First-principles data

rev-vdW-DF2//r2SCAN+rVV10 gives the removal of one surface atom as AlBr(g) on Br-covered Al(110) at a coverage of 2.2 Br atoms/nm², starting from the clean surface (0.90 nm² cell) (remark: not checked against measurements; an upper bound) a removal energy (at the easiest site found, with any ligands taken from the surface) of 2.09 eV. rev-vdW-DF2//r2SCAN+rVV10 gives the removal of one surface atom as Cu(g) on S-covered Cu(110) at a coverage of 8.4 S atoms/nm², starting from the clean surface (0.72 nm² cell) (remark: not checked against measurements; a rebuilt layer, which a real surface needn't reach; an upper bound) a removal energy (at the easiest site found, with any ligands taken from the surface) of 3.81 eV. rev-vdW-DF2//r2SCAN+rVV10 gives the removal of one surface atom as SiCl(g) on Si(111), each top Si atom capped by one H, after adsorption of 0.9 HCl nm⁻² (1.15 nm² cell) (remark: not checked against measurements; a rebuilt layer, which a real surface needn't reach; an upper bound) a removal energy (at the easiest site found, with any ligands taken from the surface) of 5.80 eV. HSE06//r2SCAN+rVV10 gives the removal of one surface atom as GeO(g) on 2×1 dimer-reconstructed (100) face of Si0.5Ge0.5, with one H bonded to each dimer atom, once it has adsorbed 3.3 × 10¹⁴ O cm⁻² (1.23 nm² cell) (remark: not checked against measurements; a rebuilt layer, which a real surface needn't reach; an upper bound; one random arrangement of the alloy) a removal energy (at the easiest site found, with any ligands taken from the surface) of 5.03 eV. HSE06//r2SCAN+rVV10 gives the removal of one surface atom as H2O(g) on amorphous HfO2 with 6.7 OH/nm² after adsorption of 5.0 HCl/nm² (1.20 nm² cell) (remark: not checked against measurements; a rebuilt layer, which a real surface needn't reach; an upper bound; one patch of a glass that a learned potential made) a removal energy (at the easiest site found, with any ligands taken from the surface) of 0.49 eV. r2SCAN+rVV10 gives the removal of one surface atom as ZrF4(g) on initially bare monoclinic ZrO2 (-111) surface at a HF coverage of 3.0 nm⁻² (1.33 nm² cell) (remark: not checked against measurements; a rebuilt layer, which a real surface needn't reach; an upper bound) a removal energy (at the easiest site found, with any ligands taken from the surface) of 7.34 eV. HSE06//r2SCAN+rVV10 gives the removal of one surface atom as NH3(g) on AlN(10-10), with one OH on each top Al and one H on each top N, after adsorbing 6.5 HCl per nm² (0.93 nm² cell) (remark: not checked against measurements; a rebuilt layer, which a real surface needn't reach; an upper bound; the starting surface has a lower form) a removal energy (at the easiest site found, with any ligands taken from the surface) of 1.63 eV.